Formula, Symmetry, Functional, Volume [Å³/atom]
Ta4AlW5, P4/mmm, TPSS, 16.4